DFT results

perovskite-phase BaTiO3 with La occupying 2 of the Ba sites and Sc occupying 2 of the Ti sites in 8 formula units, one quasi-random cell, stress-free by r²SCAN+rVV10 (remark: not checked against measurements) -> energy relative to 0.75 perovskite BaTiO3 + 0.25 perovskite LaScO3 2.3 meV per formula unit